Crystal  Theory  W_sep [J/m2]  Minimum interfacial distance [Å]  Interfacial dipole [eV]
RuAs2(101) grown on CoO(100)  r²SCAN+rVV10  1.23  1.94  0.92